Simulation summary

- ThCu5Sb3 [Cmcm], compare: mixture: RPBE RPBE band gap 0.00 eV
- La2FeTe4 [P-1, no. 2]: r2SCAN+rVV10 maximum on-site magnetic moment 3.30 μB, Js 0.00 T, energy of the lowest non-ferromagnetic order relative to the ferromagnetic state -14 meV per magnetic atom